- alpha-gallium(III) oxide (R-3c), lithium interstitial defect, charge state +1, free-carrier scattering neglected, defect concentration 1 × 10²⁰ cm⁻³, directionally averaged: HSE06 (partly with r²SCAN force constants) + T-matrix and Boltzmann transport (remark: the same calculation in r2SCAN missed its lab check on dopants that give free carriers; the defect's scattering is probably a little low) lattice thermal conductivity at 300 K with defect scattering from force-constant changes only (defect mass neglected) 13.8 W/m-K
- 3C-silicon carbide, carbon-site gadolinium, 1×10²⁰ cm⁻³ defects in the +3 charge state, Gd displaced from the lattice site on relaxation, without phonon–carrier scattering: HSE06 (partly with r²SCAN force constants) + T-matrix and Boltzmann transport (remark: the same calculation in r2SCAN missed its lab check on dopants that give free carriers; may not be converged in the phonon mesh; from a small supercell, whose images affect the defect strongly) phonon thermal conductivity at 300 K with the defect's mass mismatch but unchanged force constants 180 W/m-K
- C (Fd-3m), Bi on C's site, charge +1, no free-carrier scattering, 1e20 defects/cm³: HSE06 (partly with r²SCAN force constants) + T-matrix and Boltzmann transport (remark: the same calculation in r2SCAN missed its lab check on dopants that give free carriers; from a small supercell, whose images affect the defect strongly) phonon thermal conductivity at 300 K with the defect's mass mismatch but unchanged force constants 515 W/m-K, κL (300 K, defect IFC perturbation only) 980 W/m-K
- bixbyite indium(III) oxide (Ia-3), oxygen-site phosphorus, charge state +1, off-center P, free-carrier scattering neglected: PBEsol (partly with r²SCAN force constants) + T-matrix and Boltzmann transport (remark: the same calculation in r2SCAN missed its lab check on dopants that give free carriers; the defect's scattering is probably a little low) 300 K lattice thermal conductivity at a defect density of 1E17 cm-3 12.8 W/m-K, lattice thermal conductivity at 300 K for a defect concentration of 1 × 10¹⁸ cm⁻³ 12.7 W/m-K, kL (300 K, defect conc. 1e19 cm⁻³) 12.2 W/m-K, lattice thermal conductivity at 300 K for a defect concentration of 1 × 10²⁰ cm⁻³ 9.52 W/m-K, phonon thermal conductivity at 300 K and a defect density of 1 × 10²¹ cm⁻³ 5.08 W/m-K
- ZnInGaO4 (indium gallium zinc oxide) (R3m), indium-site zirconium, ordered cell, q = +1, no phonon-electron scattering, n_def = 1e20 cm⁻³, isotropic average: PBEsol (partly with r²SCAN force constants) + T-matrix and Boltzmann transport (remark: the same calculation in r2SCAN missed its lab check on dopants that give free carriers; the defect's scattering is probably a little low; the change in the bonds probably reaches beyond the atoms calculated; the real, disordered material conducts heat much less well) lattice thermal conductivity κL at 300 K for a boundary mean free path of 20 nm 5.21 W/m-K, lattice thermal conductivity κL at 300 K for a boundary mean free path of 100 nm 9.25 W/m-K, lattice thermal conductivity κL at 300 K for a boundary mean free path of 1000 nm 15.7 W/m-K
- wurtzite GaN (P63mc), Mn on Ga's site, charge -1, 5 unpaired electrons, no free-carrier scattering, averaged over directions: HSE06 (partly with r²SCAN force constants) + T-matrix and Boltzmann transport (remark: the same calculation in r2SCAN missed its lab check on dopants that give free carriers; the defect's scattering is probably a little low; leaves out scattering by the defect's spin or reorientation) 300 K lattice thermal conductivity at a defect density of 1E17 cm-3 238 W/m-K, lattice thermal conductivity at 300 K for a defect concentration of 1 × 10¹⁸ cm⁻³ 238 W/m-K, kL (300 K, defect conc. 1e19 cm⁻³) 229 W/m-K, lattice thermal conductivity at 300 K for a defect concentration of 1 × 10²⁰ cm⁻³ 178 W/m-K, phonon thermal conductivity at 300 K and a defect density of 1 × 10²¹ cm⁻³ 82.4 W/m-K
- Ge (germanium), lead at a substitutional site, charge state 0, 1×10²⁰ defects per cm³: r²SCAN + T-matrix and Boltzmann transport (remark: this method missed its lab check) lattice thermal conductivity κL at 300 K for a boundary mean free path of 20 nm 6.84 W/m-K, lattice thermal conductivity κL at 300 K for a boundary mean free path of 100 nm 12.9 W/m-K, lattice thermal conductivity κL at 300 K for a boundary mean free path of 1000 nm 20.6 W/m-K
- zinc-blende AlAs (F-43m), Ge on Al's site, charge +1, no free-carrier scattering, 1e20 defects/cm³: r²SCAN + T-matrix and Boltzmann transport (remark: this method missed its lab check on dopants that give free carriers; the defect's scattering is probably a little low) lattice thermal conductivity κL at 300 K for a boundary mean free path of 20 nm 8.30 W/m-K, lattice thermal conductivity κL at 300 K for a boundary mean free path of 100 nm 20.5 W/m-K, lattice thermal conductivity κL at 300 K for a boundary mean free path of 1000 nm 41.3 W/m-K
- AlN (aluminum nitride), oxygen interstitial defect, -2 charge state, 1 × 10²⁰ defects per cm³, excluding phonon scattering by free carriers: HSE06 (partly with r²SCAN force constants) + T-matrix and Boltzmann transport (remark: the same calculation in r2SCAN missed its lab check on dopants that give free carriers; the defect's scattering is probably a little low) κ_lat perpendicular to c at 300 K 118 W/m-K, c-axis lattice thermal conductivity κL at 300 K 119 W/m-K
- c-boron nitride, nitrogen-site fluorine, +2 charge state, 1 × 10²⁰ defects per cm³, excluding phonon scattering by free carriers: HSE06 (partly with r²SCAN force constants) + T-matrix and Boltzmann transport (remark: the same calculation in r2SCAN missed its lab check on dopants that give free carriers; the defect's scattering is probably a little low) κL (300 K, defect IFC perturbation only) 487 W/m-K
- sapphire (aluminum oxide), aluminum-site molybdenum, uncharged, 3 unpaired electrons per defect, mean over crystal directions: r²SCAN + T-matrix and Boltzmann transport (remark: this method missed its lab check; leaves out scattering by the defect's spin or reorientation) 300 K lattice thermal conductivity at a defect density of 1E17 cm-3 39.5 W/m-K, lattice thermal conductivity at 300 K for a defect concentration of 1 × 10¹⁸ cm⁻³ 39.4 W/m-K, kL (300 K, defect conc. 1e19 cm⁻³) 38.0 W/m-K, lattice thermal conductivity at 300 K for a defect concentration of 1 × 10²⁰ cm⁻³ 30.5 W/m-K, phonon thermal conductivity at 300 K and a defect density of 1 × 10²¹ cm⁻³ 16.1 W/m-K
- GaAs (gallium(III) arsenide), molybdenum interstitial defect, charge state 0, 1×10²⁰ defects per cm³: PBEsol (partly with r²SCAN force constants) + T-matrix and Boltzmann transport (remark: the same calculation in r2SCAN missed its lab check; from a small supercell, whose images affect the defect strongly; the force constants are rough) lattice thermal conductivity κL at 300 K for a boundary mean free path of 20 nm 4.18 W/m-K, lattice thermal conductivity κL at 300 K for a boundary mean free path of 100 nm 7.21 W/m-K, lattice thermal conductivity κL at 300 K for a boundary mean free path of 1000 nm 11.9 W/m-K
- InP (indium(III) phosphide), indium-site beryllium, -1 charge state, 1 × 10²⁰ defects per cm³, excluding phonon scattering by free carriers: PBEsol (partly with r²SCAN force constants) + T-matrix and Boltzmann transport (remark: the same calculation in r2SCAN missed its lab check on dopants that give free carriers; the defect's scattering is probably a little low) lattice thermal conductivity κL at 300 K for a boundary mean free path of 20 nm 3.46 W/m-K, lattice thermal conductivity κL at 300 K for a boundary mean free path of 100 nm 7.51 W/m-K, lattice thermal conductivity κL at 300 K for a boundary mean free path of 1000 nm 15.6 W/m-K
- MgO (magnesia), magnesium-site scandium, +1 charge state, 1 × 10²⁰ defects per cm³, excluding phonon scattering by free carriers: HSE06 (partly with r²SCAN force constants) + T-matrix and Boltzmann transport (remark: the same calculation in r2SCAN missed its lab check on dopants that give free carriers; the defect's scattering is probably a little low) lattice thermal conductivity κL at 300 K for a boundary mean free path of 20 nm 18.1 W/m-K, lattice thermal conductivity κL at 300 K for a boundary mean free path of 100 nm 29.5 W/m-K, lattice thermal conductivity κL at 300 K for a boundary mean free path of 1000 nm 40.4 W/m-K
- wurtzite beryllia (P63mc), beryllium-site lithium, -1 charge state, 1 × 10²⁰ defects per cm³, excluding phonon scattering by free carriers: r²SCAN + T-matrix and Boltzmann transport (remark: this method missed its lab check on dopants that give free carriers; the defect's scattering is probably a little low) κ_lat perpendicular to c at 300 K 232 W/m-K, c-axis lattice thermal conductivity κL at 300 K 237 W/m-K
- wurtzite ZnO (P63mc), P on O's site, charge -1, no free-carrier scattering, averaged over directions: r²SCAN + T-matrix and Boltzmann transport (remark: this method missed its lab check on dopants that give free carriers; the defect's scattering is probably a little low; the change in the bonds probably reaches beyond the atoms calculated) 300 K lattice thermal conductivity at a defect density of 1E17 cm-3 48.1 W/m-K, lattice thermal conductivity at 300 K for a defect concentration of 1 × 10¹⁸ cm⁻³ 47.8 W/m-K, kL (300 K, defect conc. 1e19 cm⁻³) 45.5 W/m-K, lattice thermal conductivity at 300 K for a defect concentration of 1 × 10²⁰ cm⁻³ 33.8 W/m-K, phonon thermal conductivity at 300 K and a defect density of 1 × 10²¹ cm⁻³ 16.1 W/m-K